Simulation summary

near-interface V_O, a-Al2O3 on bixbyite In2O3(001), site in the amorphous Al2O3 film, 4.0 Å off interface 1, CN = 3 (Al)
functional: HSE06 hybrid DFT
remark: one site in one model; one charge is only metastable; includes a wider rearrangement of the stack; not converged with the cell's size; a lower structure may be missing; this method missed its lab check
trap energy E_T − E_V for the +2/0 transition, with respect to the a-Al2O3 valence band: 3.65 eV
trap depth below the conduction band of amorphous Al2O3, +2/0 transition: 1.78 eV

an As vacancy near the interface of Al2O3 on In0.5Ga0.5As(110), 3.1 Å into the In0.5Ga0.5As from interface 1, the upper (110) face of In0.5Ga0.5As against Al2O3, at a site bonded to 2 Ga + 2 In
functional: HSE06 hybrid DFT
remark: one site in one model; one charge is only metastable; includes a wider rearrangement of the stack; not converged with the cell's size; this method missed its lab check
trap energy E_T − E_V for the -1/-3 transition, with respect to the a-Al2O3 valence band: 5.13 eV
trap depth below the conduction band of amorphous Al2O3, -1/-3 transition: 0.30 eV
trap energy E_T − E_V for the -2/-3 transition, with respect to the In0.5Ga0.5As valence band: 1.00 eV
E_c − E(-2/-3), In0.5Ga0.5As: -0.49 eV
trap energy E_T − E_V for the -2/-3 transition, with respect to the a-Al2O3 valence band: 5.08 eV
trap depth below the conduction band of amorphous Al2O3, -2/-3 transition: 0.36 eV

V_O + F near the interface of a-Al2O3 on a-SiO2, 2.6 Å into the a-Al2O3 from interface 1
functional: HSE06 hybrid DFT
remark: one site in one model; a metastable level; the glass itself may hold the carrier; this method missed its lab check
trap energy E_T − E_V for the +1/0 transition, with respect to the a-Al2O3 valence band: 5.07 eV